formula; space group; case; method; remark; result
amorphous mixed oxide of indium, gallium and zinc in the atomic proportions 1:3:6; -; "Ga atom (neighbours O at 1.83, 1.85, 1.88 and 2.00 Å; nearest metal Zn at 3.10 Å; 2.0 Å from the defect) at an O vacancy (charge +2; the missing O was bonded to 1 Ga and 3 Zn; nearest metals Ga at 2.0 Å, Zn at 2.1 Å, Zn at 2.7 Å, Zn at 2.8 Å and Ga at 3.4 Å)"; LAK ΔSCF on r²SCAN geometries; "not checked against measurements; a learned potential made the glass; without the cell's charged background, about 0.2 eV higher per unit of positive charge"; ΔEB(Ga 2p) with respect to the pristine-film Ga average 0.65 eV
indium gallium oxide (amorphous, 2 In per 1 Ga); -; "Ga atom (neighbours O at 1.88, 1.91, 1.96 and 2.21 Å; H at 1.56 Å; nearest metal Ga at 2.79 Å; 1.56 Å from the defect) at interstitial H (charge -1; as H on metal; nearest metals Ga at 1.6 Å, In at 2.1 Å, Ga at 3.0 Å, Ga at 3.1 Å and Ga at 3.4 Å)"; HSE06 ΔSCF on r²SCAN geometries; "not checked against measurements; a learned potential made the glass; usually not the lowest form at this charge; without the cell's charged background, about 0.2 eV higher per unit of positive charge"; ΔEB(Ga 2p) with respect to the pristine-film Ga average -0.67 eV
wurtzite GaN; P63mc; interstitial Rh, charge -1, atom: Ga with 4 N at 1.93 to 2.01 Å and 1 Rh at 2.49 Å, 2.5 Å from the defect; HSE06 ΔSCF on r²SCAN geometries; such values missed their lab check, which had only other elements; Ga 2p core-electron binding energy shift (ΔCEBE) relative to the pristine lattice -0.84 eV
coherently strained Al₀.₂₅Ga₀.₇₅N on GaN(0001); -; "Ga atom (bonded to 3 N at 1.96 to 2.00 Å; 1.9 Å from the defect's centre; 0.9 Å into the Al0.25Ga0.75N from the interface at the N face (000-1) of GaN) at an N vacancy (charge 0; spin moment 1 μB; 1.6 Å into the Al0.25Ga0.75N from the interface at the N face (000-1) of GaN) in a stack"; HSE06 ΔSCF; "atoms' shifts narrowly missed their lab check; one small model of the interface; the alloy is an ordered stand-in; the mean of any spin-split line; includes this model's interface dipole"; shift in the gallium 2p core-electron binding energy from its mean inside the pristine GaN -0.28 eV
gallium zinc oxide (amorphous, 5 Ga per 1 Zn); -; "Ga atom (neighbours O at 1.92, 1.94, 2.01 and 2.11 Å; H at 1.71 Å; nearest metal Ga at 2.85 Å; 1.71 Å from the defect) at interstitial H (charge -1; as H on metal; nearest metals Ga at 1.7 Å, Zn at 1.7 Å, Ga at 3.0 Å, Ga at 3.1 Å and Ga at 3.2 Å)"; LAK ΔSCF on r²SCAN geometries; "not checked against measurements; a learned potential made the glass; usually not the lowest form at this charge; includes a lasting rearrangement of the glass; without the cell's charged background, about 0.2 eV higher per unit of positive charge"; ΔEB(Ga 2p) with respect to the pristine-film Ga average 0.28 eV
amorphous InGaZnO4 (cooled at 270 K/ps); -; "Ga atom (with a share of the trapped electrons; neighbours O at 1.86, 1.86 and 1.87 Å; nearest metal Zn at 2.53 Å; 1.71 Å from the defect) at an O vacancy with one H 2.1 Å away (charge -1; as H on metal; the missing O was bonded to 1 Ga and 3 Zn; the metals nearest to the vacant site are Ga at 1.7 Å, Zn at 1.8 Å, Zn at 2.0 Å, Zn at 2.6 Å and Zn at 2.7 Å)"; r²SCAN ΔSCF; "not checked against measurements; a learned potential made the glass; it may ionize in a larger cell; metals trap two of the electrons, and in HSE06 such forms are almost never as stable as charge +1; includes a lasting rearrangement of the glass; without the cell's charged background, about 0.2 eV higher per unit of positive charge"; ΔEB(Ga 2p) with respect to the pristine-film Ga average -1.40 eV
ordered Hf₀.₅Zr₀.₅O₂; Pc, monoclinic; Ga_Hf–Al_Hf pair, polar orthorhombic phase, Hf and Zr in alternate (001) planes, charge -2, atom: Ga with 6 O at 1.94 to 2.28 Å, part of the defect; PBEsol ΔSCF on r²SCAN geometries; such values missed their lab check, which had only other elements; Ga 2p binding energy minus that of gallium substituting for hafnium in charge state -1 -0.16 eV
indium gallium oxide (amorphous, 1 In per 2 Ga); -; "Ga atom (neighbours O at 1.86, 1.91, 1.98, 2.00 and 2.14 Å; nearest metal Ga at 2.81 Å; 3.72 Å from the defect) at an O vacancy (charge +2; the missing O was bonded to 1 In and 2 Ga; nearest metals Ga at 1.8 Å, In at 2.1 Å, Ga at 2.6 Å, Ga at 3.2 Å and In at 3.3 Å)"; HSE06 ΔSCF on r²SCAN geometries; "not checked against measurements; a learned potential made the glass; includes a lasting rearrangement of the glass; without the cell's charged background, about 0.2 eV higher per unit of positive charge"; ΔEB(Ga 2p) with respect to the pristine-film Ga average 0.73 eV
amorphous mixed oxide of indium, gallium and zinc in the atomic proportions 3:1:1; -; "Ga atom (with a share of the trapped electrons; neighbours O at 1.93, 1.94 and 2.00 Å; nearest metal In at 2.66 Å; 2.24 Å from the defect) at an O vacancy holding one H (charge -1; as H on metal; the missing O was bonded to 2 In and 1 Ga; nearest metals In at 2.0 Å, Ga at 2.2 Å, In at 2.3 Å, In at 3.4 Å and Ga at 3.6 Å)"; HSE06 ΔSCF on r²SCAN geometries; "not checked against measurements; a learned potential made the glass; metals trap two of the electrons, and in HSE06 such forms are almost never as stable as charge +1; without the cell's charged background, about 0.2 eV higher per unit of positive charge"; ΔEB(Ga 2p) with respect to the pristine-film Ga average 0.13 eV
gallium zinc oxide (amorphous, 1 Ga per 5 Zn); -; "Ga atom (neighbours O at 1.82, 1.83, 1.87 and 1.89 Å; nearest metal Zn at 2.63 Å), no defects, quench #5"; r²SCAN ΔSCF; "not checked against measurements; a learned potential made the glass"; ΔEB(Ga 2p) with respect to the pristine-film Ga average 0.04 eV
amorphous mixed oxide of indium, gallium and zinc in the atomic proportions 1:4:1; -; "Ga atom (neighbours O at 1.89, 1.94, 2.04 and 2.06 Å; H at 1.59 Å; nearest metal Ga at 3.06 Å; 1.59 Å from the defect) at an O vacancy holding one H (charge +1; as H on metal; the missing O was bonded to 1 In and 2 Ga; nearest metals Ga at 2.0 Å, In at 2.1 Å, Ga at 2.2 Å, Ga at 3.1 Å and In at 3.6 Å)"; LAK ΔSCF on r²SCAN geometries; "not checked against measurements; a learned potential made the glass; without the cell's charged background, about 0.2 eV higher per unit of positive charge"; ΔEB(Ga 2p) with respect to the pristine-film Ga average -0.46 eV
amorphous Al2O3 on β-Ga2O3(-201); -; "Ga atom (bonded to 3 O at 1.88 to 2.08 Å and 1 Ga at 2.61 Å; 1.5 Å from the defect's centre; 0.7 Å into the β-Ga2O3 from the interface) at an O vacancy (charge 0; 0.8 Å into the β-Ga2O3 from the interface) in a stack"; r²SCAN ΔSCF on HSE06 geometries; "atoms' shifts narrowly missed their lab check; one small model of the interface; the glass has partly ordered"; ΔBE of the Ga 2p level relative to the mean β-Ga₂O₃ line without the defect -0.60 eV
indium gallium oxide (amorphous, 1 In per 1 Ga); -; "Ga atom (neighbours O at 1.86, 1.88, 1.89, 1.97 and 1.98 Å; nearest metal Ga at 2.88 Å; 3.97 Å from the defect) at an O vacancy (charge +2; the missing O was bonded to 2 In and 1 Ga; nearest metals In at 2.1 Å, In at 2.7 Å, Ga at 3.0 Å, Ga at 3.0 Å and Ga at 3.2 Å)"; LAK ΔSCF on r²SCAN geometries; "not checked against measurements; a learned potential made the glass; includes a lasting rearrangement of the glass; without the cell's charged background, about 0.2 eV higher per unit of positive charge"; ΔEB(Ga 2p) with respect to the pristine-film Ga average -0.40 eV
amorphous mixed oxide of indium, gallium and zinc in the atomic proportions 2:3:1; -; "Ga atom (with a share of the trapped electrons; neighbours O at 1.83, 1.91 and 1.94 Å; nearest metal Ga at 2.43 Å; 2.36 Å from the defect) at an O vacancy holding one H (charge -1; as H on metal; the missing O was bonded to 2 In and 1 Ga; nearest metals In at 1.6 Å, Ga at 2.4 Å, In at 2.4 Å, Ga at 2.8 Å and Zn at 3.1 Å)"; HSE06 ΔSCF on r²SCAN geometries; "not checked against measurements; a learned potential made the glass; metals trap two of the electrons, and in HSE06 such forms are almost never as stable as charge +1; without the cell's charged background, about 0.2 eV higher per unit of positive charge"; ΔEB(Ga 2p) with respect to the pristine-film Ga average -0.36 eV
amorphous mixed oxide of indium, gallium and zinc in the atomic proportions 2:1:2; -; "Ga atom (neighbours O at 1.80, 1.84, 1.84 and 1.89 Å; nearest metal Zn at 2.99 Å), no defects, quench #6"; HSE06 ΔSCF on r²SCAN geometries; "not checked against measurements; a learned potential made the glass"; ΔEB(Ga 2p) with respect to the pristine-film Ga average 0.03 eV
amorphous mixed oxide of indium, gallium and zinc in the atomic proportions 2:1:1; -; "Ga atom (neighbours O at 1.82, 1.83 and 1.93 Å; H at 1.57 Å; nearest metal In at 3.13 Å; 1.57 Å from the defect) at an O vacancy holding one H (charge -1; as H on metal; the missing O was bonded to 1 In and 2 Ga; nearest metals Ga at 1.9 Å, Ga at 2.0 Å, In at 2.3 Å, In at 3.0 Å and Zn at 3.5 Å)"; HSE06 ΔSCF on r²SCAN geometries; "not checked against measurements; a learned potential made the glass; it may ionize in a larger cell; metals trap two of the electrons, and in HSE06 such forms are almost never as stable as charge +1; without the cell's charged background, about 0.2 eV higher per unit of positive charge"; ΔEB(Ga 2p) with respect to the pristine-film Ga average -0.26 eV
amorphous mixed oxide of indium, gallium and zinc in the atomic proportions 1:3:2; -; "Ga atom (neighbours O at 1.85, 1.87 and 1.87 Å; H at 1.61 Å; nearest metal Zn at 2.87 Å; 1.61 Å from the defect) at an O vacancy holding one H (charge +1; as H on metal; the missing O was bonded to 2 Ga and 2 Zn; nearest metals Zn at 1.7 Å, Ga at 1.9 Å, Ga at 2.3 Å, Zn at 2.4 Å and Ga at 3.4 Å)"; r²SCAN ΔSCF; "not checked against measurements; a learned potential made the glass; without the cell's charged background, about 0.2 eV higher per unit of positive charge"; ΔEB(Ga 2p) with respect to the pristine-film Ga average 0.20 eV
cubic GaP; -; Os_Ga, charge +1, atom: Ga with 4 P at 2.35 to 2.41 Å, 3.9 Å from the defect; HSE06 ΔSCF on r²SCAN geometries; "such values missed their lab check, which had only other elements; one k-point can split like atoms by about 0.3 eV"; Ga 2p core-electron binding energy shift (ΔCEBE) relative to the pristine lattice 0.24 eV
zinc-blende GaAs; F-43m; interstitial Ag, charge +1, atom: Ga with 4 As at 2.40 to 2.54 Å and 1 Ag at 2.62 Å, 2.6 Å from the defect; HSE06 ΔSCF on r²SCAN geometries; "such values missed their lab check, which had only other elements; one k-point can split like atoms by about 0.3 eV"; Ga 2p core-electron binding energy shift (ΔCEBE) relative to the pristine lattice 0.43 eV
amorphous mixed oxide of indium, gallium and zinc in the atomic proportions 1:1:2; -; "Ga atom (with a share of the trapped electrons; neighbours O at 1.88, 1.89 and 1.90 Å; nearest metal In at 2.67 Å; 1.61 Å from the defect) at an O vacancy (charge 0; the missing O was bonded to 1 In, 1 Ga and 2 Zn; nearest metals Ga at 1.6 Å, In at 1.6 Å, Zn at 2.7 Å, Zn at 2.9 Å and Ga at 3.1 Å)"; r²SCAN ΔSCF; "not checked against measurements; a learned potential made the glass"; ΔEB(Ga 2p) with respect to the pristine-film Ga average -0.41 eV
gallium zinc oxide (amorphous, 2 Ga per 1 Zn); -; "Ga atom (with a share of the trapped electrons; neighbours O at 1.84, 1.91 and 2.28 Å; nearest metal Zn at 2.36 Å; 3.2 Å from the defect) at interstitial H (charge -1; as a hydroxyl; nearest metals Ga at 2.4 Å, Zn at 2.5 Å, Zn at 2.6 Å, Zn at 2.6 Å and Ga at 2.7 Å)"; r²SCAN ΔSCF; "not checked against measurements; a learned potential made the glass; metals trap two of the electrons; includes a lasting rearrangement of the glass; without the cell's charged background, about 0.2 eV higher per unit of positive charge"; ΔEB(Ga 2p) with respect to the pristine-film Ga average -0.37 eV
amorphous In-Ga-Zn oxide (In:Ga:Zn = 5:1:6); -; "Ga atom (neighbours O at 1.82, 1.85, 1.86 and 1.87 Å; nearest metal Zn at 2.94 Å), defect-free, quenched sample 7"; LAK ΔSCF on r²SCAN geometries; "not checked against measurements; a learned potential made the glass"; ΔEB(Ga 2p) with respect to the pristine-film Ga average -0.08 eV
amorphous Ga2O3; -; "Ga atom (with a share of the trapped electrons; neighbours O at 1.93, 1.94 and 2.18 Å; nearest metal Ga at 2.45 Å; 2.33 Å from the defect) at an O vacancy (charge 0; the missing O was bonded to 3 Ga; nearest metals Ga at 2.1 Å, Ga at 2.1 Å, Ga at 2.3 Å, Ga at 3.0 Å and Ga at 3.2 Å)"; HSE06 ΔSCF on r²SCAN geometries; "not checked against measurements; a learned potential made the glass"; ΔEB(Ga 2p) with respect to the pristine-film Ga average -0.01 eV
gallium zinc oxide (amorphous, 1 Ga per 1 Zn); -; "Ga atom (neighbours O at 1.86, 1.86, 1.88 and 2.04 Å; H at 1.77 Å; nearest metal Ga at 2.79 Å; 1.77 Å from the defect) at an O vacancy holding two H (charge +2; as one H on metal and a hydroxyl; the missing O was bonded to 2 Ga and 1 Zn; nearest metals Ga at 1.7 Å, Ga at 1.9 Å, Zn at 2.3 Å, Zn at 2.7 Å and Ga at 3.4 Å)"; LAK ΔSCF on r²SCAN geometries; "not checked against measurements; a learned potential made the glass; without the cell's charged background, about 0.2 eV higher per unit of positive charge"; ΔEB(Ga 2p) with respect to the pristine-film Ga average 0.42 eV
amorphous In-Ga oxide (In:Ga = 1:5); -; "Ga atom (with a share of the trapped electrons; neighbours O at 1.86, 1.89 and 1.90 Å; nearest metal In at 2.62 Å; 4.11 Å from the defect) at interstitial H (charge -1; as a hydroxyl; nearest metals Ga at 2.3 Å, Ga at 2.7 Å, Ga at 2.7 Å, Ga at 2.7 Å and In at 2.8 Å)"; HSE06 ΔSCF on r²SCAN geometries; "not checked against measurements; a learned potential made the glass; metals trap two of the electrons, and in HSE06 such forms are almost never as stable as charge +1; includes a lasting rearrangement of the glass; without the cell's charged background, about 0.2 eV higher per unit of positive charge"; ΔEB(Ga 2p) with respect to the pristine-film Ga average -0.48 eV
amorphous HfO₂/amorphous In₃GaZn₂O₈ heterostructure; -; "Ga atom (bonded to 4 O at 1.80 to 1.93 Å; 3.7 Å from the defect's centre; 0.9 Å into the amorphous HfO2 from the interface) at N on O's site with added H (charge +6; 1.2 Å into the amorphous In3GaZn2O8 from the interface) in a stack"; HSE06 ΔSCF; "atoms' shifts narrowly missed their lab check; one small model of the interface; includes a wider rearrangement of the stack; atoms move off their sites"; Ga 2p binding energy shift with respect to the same atom without the defect 1.14 eV
SiO2 on the polar faces of GaN; -; "Ga atom (bonded to 2 O at 1.83 to 2.06 Å and 2 N at 1.90 Å; 2.0 Å from the defect's centre; 0.8 Å into the GaN from the interface at the Ga face (0001) of GaN) at an N vacancy (charge +3; 1.3 Å into the GaN from the interface at the Ga face (0001) of GaN) in a stack"; PBEsol ΔSCF on HSE06 geometries; "atoms' shifts narrowly missed their lab check; one small model of the interface; includes a wider rearrangement of the stack; atoms move off their sites; not converged with the cell's size"; "shift in the gallium 2p core-electron binding energy from its mean inside the pristine GaN 1.78 eV; Ga 2p core-level shift in the initial-state approximation, relative to the average for atoms inside the GaN in the absence of the defect 1.47 eV"
gallium zinc oxide (amorphous, 1 Ga per 2 Zn); -; nearest metal to an H on metal at interstitial H (charge -1); r²SCAN ΔSCF; "not checked against measurements; a learned potential made the glass; without the cell's charged background, about 0.2 eV higher per unit of positive charge; some sites include a lasting rearrangement of the glass; most sites probably have a lower form"; "site-averaged Ga 2p CLS (7 Ga sites, site BE minus mean Ga BE in the defect-free film) -0.13 eV; Ga 2p BE shift vs. the defect-free film's Ga mean (lowest of 7 Ga sites) -0.50 eV; Ga 2p core-level shift (CLS) from the mean Ga 2p BE of the defect-free film, maximum across the 7 sites that are Ga 0.13 eV; site-averaged Zn 2p CLS (22 Zn sites, site BE minus mean Zn BE in the defect-free film) 0.00 eV; Zn 2p BE shift vs. the defect-free film's Zn mean (lowest of 22 Zn sites) -0.42 eV; Zn 2p core-level shift (CLS) from the mean Zn 2p BE of the defect-free film, maximum across the 22 sites that are Zn 0.50 eV"
amorphous HfO2 on amorphous InGaZn4O7; -; "Ga atom (bonded to 3 O at 1.86 to 1.92 Å and 1 N at 1.87 Å; bonded to the added N; 0.6 Å into the amorphous InGaZn4O7 from the interface) at an O vacancy with added N (charge -1; 0.9 Å into the amorphous InGaZn4O7 from the interface) in a stack"; r²SCAN ΔSCF on HSE06 geometries; "atoms' shifts narrowly missed their lab check; one small model of the interface"; Ga 2p binding energy shift with respect to the same atom without the defect -0.47 eV
Si3N4 on the polar faces of GaN; -; "Ga atom (bonded to 1 H at 1.80 Å and 4 N at 1.98 to 2.03 Å; bonded to the added H; 4.0 Å into the GaN from the interface at the N face (000-1) of GaN) at interstitial H (charge -1; 4.7 Å into the GaN from the interface at the N face (000-1) of GaN) in a stack"; PBEsol ΔSCF on HSE06 geometries; "atoms' shifts narrowly missed their lab check; one small model of the interface"; "Ga 2p binding energy shift with respect to the same atom without the defect -0.69 eV; contribution of initial-state effects to the gallium 2p XPS shift compared with the same atom without the defect -0.67 eV; final-state relaxation contribution to the Ga 2p BE shift vs. the same atom with no defect -0.02 eV"
amorphous HfO2 on amorphous InGaZnO4; -; "Ga atom (bonded to 3 O at 1.85 to 1.92 Å and 1 In at 2.77 Å; 1.5 Å from the defect's centre; 6.8 Å into the amorphous InGaZnO4 from the interface) at an O vacancy (charge 0; 6.3 Å into the amorphous InGaZnO4 from the interface) in a stack"; HSE06 ΔSCF; "atoms' shifts narrowly missed their lab check; one small model of the interface; includes a wider rearrangement of the stack"; Ga 2p BE shift (reference: mean peak position inside the amorphous InGaZnO₄, defect absent) -0.49 eV
amorphous mixed oxide of indium, gallium and zinc in the atomic proportions 3:2:1; -; "Ga atom (neighbours O at 1.86, 1.87 and 1.88 Å; H at 1.57 Å; nearest metal Zn at 3.15 Å; 1.57 Å from the defect) at an O vacancy with one H 3.5 Å away (charge -1; as H on metal; the missing O was bonded to 1 Ga and 3 Zn; the metals nearest to the vacant site are Zn at 1.5 Å, Ga at 1.7 Å, Zn at 2.0 Å, In at 3.3 Å and Ga at 3.5 Å)"; HSE06 ΔSCF on r²SCAN geometries; "not checked against measurements; a learned potential made the glass; metals trap two of the electrons, and in HSE06 such forms are almost never as stable as charge +1; without the cell's charged background, about 0.2 eV higher per unit of positive charge"; ΔEB(Ga 2p) with respect to the pristine-film Ga average -0.24 eV